| Compound | Symmetry | System | Theory | Remark | Result |
|---|---|---|---|---|---|
| excess chlorine atom in a-Ta₄N | - | in one cell, at the highest saddle of the easiest endless path, with nearby atoms Ta 2.47, Ta 2.47, Ta 2.49, Ta 2.51, Ta 2.62, Ta 2.98 Å away, without zero-point energy | r²SCAN | not checked against measurements; for H in metallic glasses such barriers are mostly above the measured ones; a learned potential made the glass | activation energy of permeability (per atom, from Cl₂ gas) 2.29 eV |
| [Au(C₃H₄N₂)₂(H₂O)₂]³⁺ in aqueous solution | - | square planar, singlet, ligand bound by 2 ring N, protonated at ring N ×2; ligand, in any protonation state: pyrazole | B3LYP-D4/C-PCM with no outer waters | - | O–H bond length for the most positively charged H 0.979 Å; zero-point vibrational energy 523.1 kJ mol⁻¹; coordination number of gold 4 |
| Na/anatase TiO₂(101) (single adatom, bare surface) | - | - | transition-state theory on HSE06//r2SCAN+rVV10 with r2SCAN+rVV10's prefactor | the same calculation in r2SCAN+rVV10 missed its lab check on barriers; the program warned about an electronic state | jump rate per path in the next-easiest direction after the easiest at 25 °C 3.4e-05 s⁻¹; jump rate per path in the next-easiest direction after the easiest at 100 °C 0.10 s⁻¹; jump rate per path in the next-easiest direction after the easiest at 250 °C 1000 s⁻¹; jump rate per path in the next-easiest direction after the easiest at 400 °C 160000 s⁻¹ |
| diamond-cubic Ge | Fd3̄m | N(Ge)-C(Ge) pair, at the measured lattice, charge 0, spin 1/2, about C3v symmetry, nucleus: Ge with 4 Ge at 2.45 Å, 5.78 Å from the atom with the most spin, mean of 3 alike | HSE | - | local spin population from Voronoi analysis 0.015 electrons; l = 0 projected spin population in the atom's PAW sphere 0.001 electrons; l = 1 component of the spin population in the atom's PAW sphere 0.008 electrons |
| amorphous InGaZnO4 with 6.9 OH per nm² | - | surface O atom (bonded to H and Ga, and to Ti of the adsorbate; donating an H bond to O; 1.4 Å below the adsorbate-free surface's top heavy atom) beside the adsorbed product of the step O-Ti(OiPr)3* + H2O → O-Ti(OH)(OiPr)2* + iPrOH (earlier: Ti(OiPr)4 binds at O-H and loses OiPr as iPrOH), coverage 0.86 per nm² | r2SCAN+rVV10 | one small patch, and a learned potential made the glass; the surface is metastable, as it has a lower form; the product may have lower forms | oxygen–hydrogen bond length 0.97 Å; oxygen–gallium bond length 1.98 Å; length of the O-Ti bond to the adsorbed species 2.00 Å; H···acceptor distance of the hydrogen bond donated to O 2.13 Å |
| F₂ adsorbed on the hydroxylated bixbyite In₂O₃ (111) surface (3.4 bridging OH nm⁻²) | - | coverage 0.56 per nm², reacted: split into 2 × F (on In), 1 F-F bond opened | ωB97M-V//r2SCAN+rVV10 | not checked against measurements; other products may be lower | reactive chemisorption energy, gas-phase reference (negative = exothermic) -3.70 eV |
| Ta segregant at the N-terminated Ir(111)/TiN(111) coincidence interface | - | 1 solute per 1.02 nm², 16:13 surface unit cell match, twist angle 13.9°, TiN strain 0.8% and 0.8% | r²SCAN | not checked against measurements; an idealized interface, with no sites tried inside the TiN | solute free-surface segregation energy, Ir fracture surface vs bulk Ir substitutional site (negative if favourable) -0.88 eV |
| isolated Mo_ad on Pt(111) (biaxial tension, ε = 1.5%) | - | - | transition-state theory on PBEsol | not checked against measurements; the prefactor is assumed, and may be tenfold off | exchange rate per path with a surface atom at 25 °C 0.00031 s⁻¹; exchange rate per path with a surface atom at 100 °C 0.57 s⁻¹; exchange rate per path with a surface atom at 250 °C 3000 s⁻¹; exchange rate per path with a surface atom at 400 °C 340000 s⁻¹ |
| amorphous In-Ga-Zn oxide (In:Ga:Zn = 3:1:1) | - | In atom (neighbours O at 2.11, 2.12, 2.18, 2.19 and 2.45 Å; H at 1.85 Å; nearest metal Zn at 3.18 Å; 1.85 Å from the defect) at an O vacancy holding one H (charge -1; as H on metal; the missing O was bonded to 3 In and 1 Zn; nearest metals In at 2.0 Å, Zn at 2.2 Å, In at 2.3 Å, In at 2.3 Å and Ga at 3.0 Å) | LAK ΔSCF on r2SCAN geometries | not checked against measurements; a learned potential made the glass; it may ionize in a larger cell; metals trap two of the electrons, and in HSE06 such forms are almost never as stable as charge +1; includes a lasting rearrangement of the glass; without the cell's charged background, about 0.2 eV higher per unit of positive charge | In 3d binding energy relative to the average for indium in the defect-free film -0.26 eV |
| AuAl₂ | Fm3̄m | freestanding [100]-oriented nanowire, 0.96 nm in diameter,, 24 atoms per unit cell, composition Al₁₆Au₈ | PBEsol on rescaled r2SCAN geometries | not checked against measurements | energy per atom relative to the bulk crystal at 0 K 0.707 eV/atom; excess energy per unit nominal surface area at 0 K 1.51 J/m2 |
| CH₃C(O)₂CC(O)O* → CH₃C(O)O* + CC(O)O* on Rh(100) | - | - | optB88-vdW//rev-vdW-DF2 | the same calculation in rev-vdW-DF2 missed its lab check | E_a from the adsorbed reactant 0.72 eV |
| amorphous AlOF | - | ligand transfer F* + SiCl3(CH3) → Cl* + SiFCl2(CH3), which hands Cl to a top Al atom (originally bonded to 4 F and 2 O), 1.39 nm² slab cell | ωB97M-V//r2SCAN+rVV10 | r2SCAN+rVV10 missed its lab check on barriers; one site of one small amorphous model; the barrier may be largely the molecule's release from another site; the starting site has a lower form | energy barrier from the adsorbed state 1.04 eV; apparent activation barrier relative to the separated reactants 0.36 eV; reverse reaction barrier with the products still adsorbed 1.42 eV; maximum energy climb along the path through desorption, from any state to a later one 1.04 eV |
| amorphous 1:3:6 indium-gallium-zinc oxide | - | O atom (of those within 4 Å) whose 1s level changes most at an O vacancy holding one H (charge +1) | r2SCAN ΔSCF | not checked against measurements; a learned potential made the glass; without the cell's charged background, about 0.2 eV higher per unit of positive charge; some sites include a lasting rearrangement of the glass | average O 1s chemical shift for oxygen bonded to 1 In, 1 Ga and 2 Zn (3 sites, relative to the mean oxygen binding energy in the defect-free film) 0.42 eV |
| ZnSe (F-43m) at a substitutional Cl doping level of 3.4×10²⁰ cm⁻³ (Se-site dopant fraction x = 1.56%) | - | non-SOC calculation, ordered array of neutral impurities, host at its undoped r2SCAN lattice constants | LAK on r2SCAN geometries | the same calculation in HSE06 missed its lab check | theoretical change in the gap between the host-like VBM and CBM on doping -0.038 eV |
| on-surface decomposition of Al(CH₃CH(CH₂)CH₃)3F* to Al(CH₃CH(CH₂)CH₃)3* and F* on D0₂₃ ZrAl₃(110) with Al termination | - | - | harmonic transition-state theory on r2SCAN+rVV10//rev-vdW-DF2 | the same calculation in rev-vdW-DF2 missed its lab check on barriers; only an estimate, as no saddle converged; a reactant or product has no intact minimum | log10 of the forward rate constant in s⁻¹ at 200 °C 2.9; log10 of the forward rate constant in s⁻¹ at 300 °C 4.6; log10 of the forward rate constant in s⁻¹ at 400 °C 5.9 |
| molybdenite (MoS₂) | P6₃/mmc | Ta(Mo)-F(S) pair, 2H polytype, at the measured lattice, charge 0, atom: F with 1 Ta at 2.19 Å, 2 Mo at 2.22 to 2.23 Å and 1 S at 2.81 Å, part of the defect | r²SCAN | - | QTAIM atomic charge of F in the ground state -0.73 e |
| substrate-free Hf₀.₅Zr₀.₅O₂ film with a thickness of 10 cation layers, cut parallel to the (111) plane of the polar Pca21 crystal | - | P_s along c, interleaved Hf and Zr atomic layers, nothing adsorbed | r2SCAN+rVV10 | this method missed its lab check | Δd_7,8/d_bulk (cation layers counted from the positive-polarization face) 0.6 %; Δd_8,9/d_bulk (cation layers counted from the positive-polarization face) 0.4 %; Δd_9,10/d_bulk (cation layers counted from the positive-polarization face) 0.1 % |
| α-cristobalite SiO₂(101) slab with 4.9 single Si–OH groups per square nanometer of surface | - | reaction O-SiH2I* + OH → O-SiHI* + H2O (hydrogen abstraction by a radical; following O-H* + SiH2I2 → O-SiH2I* + HI; the grafted Si is bonded to one O of the surface), A_cell = 1.63 nm² | HSE06-D3(BJ)//r2SCAN+rVV10 | not checked against measurements; no other adsorption site was searched | adsorption energy E_ads of the reactant (negative = exothermic) -0.34 eV |
| H-terminated Si(100)-(2×1) (one H per dimer atom) | - | band of the Si-H stretch of SiH bonded to three Si (6 modes per cell) at the reacting site before the step Si-H* + Ru(EtCp)(dmpd) → Si-Ru(EtCp)* + Hdmpd (dmpd = 2,4-dimethylpentadienyl), 1.2 nm² per periodic cell | GGA-PBEsol | not checked against measurements | IR intensity per cell from the dynamic dipole normal to the surface 82 km/mol |
| gaseous Nb(tBu)Cl4 | - | name: (tert-butyl)tetrachloroniobium | binary-encounter-Bethe (BEB) theory on G0W0 levels//ωB97X-D3(BJ) | not checked against measurements | total EI cross section (100 eV) 29.0 Å²; total EI cross section (200 eV) 22.5 Å²; total EI cross section (500 eV) 13.0 Å²; total EI cross section (1000 eV) 7.80 Å² |
| monoclinic Ga₂O₃ | - | Mg(Ga)-Fe(Ga) pair, global-minimum configuration found for each charge state | r²SCAN | the supercell may bias an open shell's anisotropy; not checked against measurements | slope of the defect formation energy versus biaxial strain in the (001) plane (tensile positive) for charge state 0 -35 meV/%; strain coefficient of the formation energy for uniaxial stress along [100], tension positive, charge state q = 0 -41 meV/% |
| a-Zr₂Al₂O₇ | - | reaction Zr-O + HBr → Zr-Br + H-O of one molecule with one Zr-O bond, d(Zr–O) = 2.17 Å, site selected for a low-lying TS and product, Zr attacked (7 O neighbours), O leaving (1 Al + 2 Zr, at 99° and 138° to the bond) | r2SCAN+rVV10 | a learned potential made the glass; other bonds change too; the molecule falls apart with no barrier; the attacked bond doesn't fully break | zero-point contribution to the energy of reaction (referenced to the isolated molecule and pristine glass) 0.17 eV |
| IrSi | Pnma | Fᵢ defect, F kicks out one Si and occupies its site, HF and H₂ partial pressures of 1 bar each, neglecting compound formation | r²SCAN | not checked against measurements | log₁₀ solubility of F (F/host atomic ratio) at 100 °C -48.4; log₁₀ solubility of F (F/host atomic ratio) at 400 °C -28.9; log₁₀ solubility of F (F/host atomic ratio) at 800 °C -19.8 |
| cubic zinc-blende Al₀.₇₅Sc₀.₂₅N with 8.33% of the cations substituted by Ca and 8.33% by Ti | - | stress-free, Al₂₈Sc₁₂Ti₄Ca₄N₄₈ SQS supercell, one configuration | DFT-LDA | not checked against measurements | ΔE vs. wurtzite (B4) 120.6 meV per formula unit |